Computed values

We ran r²SCAN+rVV10 on (1-ethyl-1,4-cyclohexadiene)(ethylbenzene)ruthenium adsorbed on a full inhibitor layer of butylphosphonic acid (bound by BuPO3H2 → PC4H10O3* + ½ H2; 5.6 per nm²) on clean TiN(100) (1.78 nm² supercell) (remark: its electronic state is in doubt) and found that its d_min(H_molecule–H_inhibitor) is 2.24 Å, its elevation of the precursor's Ru above the highest non-hydrogen atom of the undisturbed layer is 3.9 Å and its Bader charge of the adsorbate is 0.00 e. When tetrakis(dimethylamido)molybdenum adsorbed on a full inhibitor layer of bis(dimethylamino)dimethylsilane (bound by SiMe2(NMe2)2 → SiC6H17N2* + ½ H2; 2.0 per nm²) on pristine Mo(110) (1.54 nm² supercell) is calculated with r²SCAN+rVV10, the d_min(H_molecule–H_inhibitor) is 2.08 Å, the elevation of the precursor's Mo above the highest non-hydrogen atom of the undisturbed layer is 2.9 Å and the Bader charge of the adsorbate is 0.00 e.